Calculated properties

Q: What does ωB97M-V//r2SCAN+rVV10 give for ZnMe2 adsorbed on bare monoclinic HfO2(-111) (molecular adsorption, coverage 0.76 nm⁻²) (remark: not checked against measurements)?
A: The adsorption energy E_ads (negative = exothermic) is -1.26 eV.

Task: estimate the optB88-vdW//rev-vdW-DF2 result for Co(iPr-amd)2 adsorbed on Co/Si-terminated CoSi(100) precovered with 0.6 iPr-amd per nm² (1.56 nm² cell, iPr-amd: N,N'-diisopropylacetamidinate) (remark: the same calculation in rev-vdW-DF2 missed its lab check on clean surfaces; an adsorbed state may be short-lived).
Answer: E_ads (negative if bound) -3.22 eV

Q: What does r2SCAN+rVV10//rev-vdW-DF2 give for atomic Cl adsorbed on Al/Cu-terminated η2-CuAl(001) (axes b < c < a) (remark: the same calculation in rev-vdW-DF2 missed its lab check)?
A: The E_ads (negative if bound) is -4.11 eV and the E_f (vs. HCl(g), H2(g)) is -1.84 eV.

Q: What does RPBE//rev-vdW-DF2 give for SiH3N(CH3)2* on Si-terminated tetragonal WSi2(112) with Br* preadsorbed at 6.4 nm⁻² (slab cell with a surface area of 1.24 nm²) (remark: the same calculation in rev-vdW-DF2 missed its lab check on clean surfaces; the surface itself rearranges; the layer has a lower arrangement that the search missed)?
A: The E_ads (negative if bound) is 0.38 eV.

Task: estimate the rev-vdW-DF2 result for CH3CHCH2 adsorbed on the (100) facet of NiAl with Al as the terminating layer (remark: this method missed its lab check).
Answer: E_ads (negative if bound) -1.70 eV and E_f (vs. CH4(g), H2(g)) 1.13 eV

Task: estimate the RPBE//rev-vdW-DF2 result for CH2CHCHCH2 adsorbed on Rh(211) with an O precoverage of 5.6 nm⁻² (slab cell with a surface area of 1.07 nm²) (remark: the same calculation in rev-vdW-DF2 missed its lab check on clean surfaces; the layer rearranges into a higher form than its reference, and a lower one may exist; the search may have missed a lower arrangement of the layer).
Answer: E_ads (negative if bound) -0.97 eV and coverage-induced change in adsorption energy from the clean surface (positive if weaker) 0.77 eV

Q: What does rev-vdW-DF2 give for O3 on Cp-precovered Ir(111) (1.9 Cp/nm²) (slab cell with a surface area of 1.61 nm²) (remark: this method missed its lab check on clean surfaces; includes a transfer of charge that depends on the cell, and is probably overstated; an adsorbed state may be short-lived; only a state on top of the layer, and a chemisorbed one may have been missed; it may split as it lands; the layer has a lower arrangement that the search missed)?
A: The E_ads (negative if bound) is -0.91 eV.

Task: estimate the r2SCAN+rVV10//rev-vdW-DF2 result for atomic Cl adsorbed on Ni-terminated δ-Ni2Si(100) (axes b < a < c) precovered with 2.9 CH2CHCH2 per nm² (slab cell with a surface area of 1.05 nm²) (remark: the same calculation in rev-vdW-DF2 missed its lab check on clean surfaces).
Answer: E_ads (negative if bound) -3.42 eV and coverage-induced change in adsorption energy from the clean surface (positive if weaker) 0.27 eV

Q: What does rev-vdW-DF2 give for AlBr on Al-terminated D0₂₃-ZrAl3(110) (remark: this method missed its lab check; some starts fell apart, so it may be short-lived)?
A: The E_ads (negative if bound) is -1.92 eV and the ΔEf (vs. Al(s), HBr(g), H2(g)) is -1.54 eV.

Q: What does optB88-vdW//rev-vdW-DF2 give for AlI adsorbed on Al/Co-terminated CoAl(110) precovered with 6.6 O per nm² (0.91 nm² cell) (remark: the same calculation in rev-vdW-DF2 missed its lab check on clean surfaces)?
A: The E_ads (negative if bound) is -3.69 eV and the coverage-induced change in adsorption energy from the clean surface (positive if weaker) is -0.68 eV.

Q: What does rev-vdW-DF2//r2SCAN+rVV10 give for PH3 adsorbate on the (110) face of fluorinated rutile GeO2, 5.6 terminal F/nm² and 5.6 bridging F/nm² (molecular adsorption, coverage 0.93 nm⁻²) (remark: not checked against measurements; depends on the slab's thickness)?
A: The adsorption energy E_ads (negative = exothermic) is -0.27 eV.

Q: What does r2SCAN+rVV10//rev-vdW-DF2 give for Al(C2H5)F2 adsorbed on Al/Ru-terminated RuAl(110) (remark: the same calculation in rev-vdW-DF2 missed its lab check; the slab's lower magnetic state isn't used)?
A: The E_ads (negative if bound) is -2.19 eV and the formation energy w.r.t. Al(s) + CH4(g) + HF(g) + H2(g) is -3.31 eV.

Q: What does rev-vdW-DF2//r2SCAN+rVV10 give for O2/α-cristobalite SiO2(101) with 4.9 Si–H nm⁻² (molecular adsorption, coverage 0.61 nm⁻²) (remark: not checked against measurements; at best metastable, as a reacted form is lower in r2SCAN+rVV10)?
A: The adsorption energy E_ads (negative = exothermic) is -0.10 eV.

Task: estimate the RPBE-D3//r2SCAN+rVV10 result for AsH3 adsorbate on a clean In0.5Ga0.5As(110) substrate (molecular adsorption, coverage 0.69 nm⁻²) (remark: the same calculation in r2SCAN+rVV10 missed its lab check; the alloy is an ordered stand-in).
Answer: adsorption energy E_ads (negative = exothermic) -0.48 eV

Task: estimate the ωB97M-V//r2SCAN+rVV10 result for atomic N adsorbed on GaAs(100)-(2×2), ending in As dimers with one H each (surface concentration 0.78E14 cm-2) (remark: not checked against measurements; at best metastable, as a reacted form is lower in r2SCAN+rVV10; a bond of the surface opens).
Answer: adsorption energy E_ads (negative = exothermic) -3.72 eV and adsorption energy with respect to 1/2 N2(g) 1.29 eV

Task: estimate the optB88-vdW//rev-vdW-DF2 result for CH3 on Ru(10-15) with 0.6 p-cymene nm⁻² preadsorbed (1.69 nm² cell, cymene: p-cymene) (remark: the same calculation in rev-vdW-DF2 missed its lab check on clean surfaces; the search may have missed a lower arrangement of the layer).
Answer: E_ads (negative if bound) -2.53 eV

Task: estimate the optB88-vdW//rev-vdW-DF2 result for CH3 on Cp-precovered Mo(321) (2.4 Cp/nm²) (slab cell with a surface area of 1.67 nm²) (remark: the same calculation in rev-vdW-DF2 missed its lab check on clean surfaces; the layer has a lower arrangement that the search missed).
Answer: E_ads (negative if bound) -2.37 eV

Q: What does optB88-vdW//rev-vdW-DF2 give for NiCl2(ads) on (Ni,Si)-terminated NiSi(111) (Si precoverage = 2.6 atoms/nm²) (slab cell with a surface area of 1.16 nm²) (remark: the same calculation in rev-vdW-DF2 missed its lab check on clean surfaces; it may split as it lands)?
A: The E_ads (negative if bound) is -3.55 eV and the coverage-induced change in adsorption energy from the clean surface (positive if weaker) is 0.49 eV.

Task: estimate the RPBE-D3//r2SCAN+rVV10 result for N2H4 on bare La2O3(0001) in its hexagonal polymorph (molecular adsorption, coverage 0.83 nm⁻²).
Answer: adsorption energy E_ads (negative = exothermic) -0.74 eV

Task: estimate the r2SCAN+rVV10 result for PH3 on the GaN(0001) surface with three Cl atoms per four top-layer Ga (molecular adsorption, coverage 0.95 nm⁻²) (remark: not checked against measurements; the slab has an unscreened polarization field; at best metastable, as a reacted form is lower in r2SCAN+rVV10; a bond of the surface opens).
Answer: adsorption energy E_ads (negative = exothermic) -0.51 eV

Q: What does RPBE//rev-vdW-DF2 give for HF adsorbed on Si-terminated TaSi2(10-12) precovered with 19.6 F per nm² (slab cell with a surface area of 1.53 nm²) (remark: the same calculation in rev-vdW-DF2 missed its lab check on clean surfaces; the surface itself rearranges; the layer rearranges into a lower form than its reference; the layer has a lower arrangement that the search missed; may include a further rebuilding of the surface)?
A: The E_ads (negative if bound) is -0.07 eV.

Task: estimate the r2SCAN+rVV10//rev-vdW-DF2 result for atomic I adsorbed on Ru/Si-terminated CsCl-type RuSi(110) precovered with 2.1 tmm per nm² (0.97 nm² cell, tmm: trimethylenemethane) (remark: the same calculation in rev-vdW-DF2 missed its lab check on clean surfaces).
Answer: E_ads (negative if bound) -2.82 eV and coverage-induced change in adsorption energy from the clean surface (positive if weaker) -0.04 eV

Q: What does rev-vdW-DF2 give for H2 adsorbed on Si-terminated PtSi(011) (axes b < a < c) with 15.8 Si per nm² adsorbed beforehand (slab cell with a surface area of 1.58 nm²) (remark: this method missed its lab check on clean surfaces; the search may have missed a lower arrangement of the layer)?
A: The E_ads (negative if bound) is -0.07 eV.

Task: estimate the r2SCAN+rVV10 result for WCl5 on pristine cubic (bixbyite) Y2O3(111) (molecular adsorption, coverage 0.52 nm⁻²) (remark: not checked against measurements).
Answer: adsorption energy E_ads (negative = exothermic) -4.41 eV